When the band of the skeletal bend at CH bonded to two C and O (mixed with the skeletal bend at Hf bonded to five O; the lower in wavenumber of 2 such; one mode per cell) at the reacting site after the step O-H* + Hf(OiPr)4 → O-Hf(OiPr)3* + iPrOH on Q³ α-cristobalite SiO2(101) surface (4.9 SiOH nm⁻²) (cell area 1.6 nm²) is calculated with PBEsol (remark: such values missed their lab check in r2SCAN+rVV10; another conformer than in r2SCAN+rVV10; the product may have lower forms), the harmonic vibrational frequency is 312 cm-1.